First-principles data

Formula & Space group & Case & Theory & Remark & Donor level (+/0) above E$_{v}$ [eV] & Donor level (+/0) below E$_{c}$ [eV] \\
\hline
BN & F$\bar{4}$3m & point defect $\mathrm{Cl_{N}}$ & r²SCAN with HSE06 band edges & the host's gap may be too narrow & 5.18 & 0.61 \\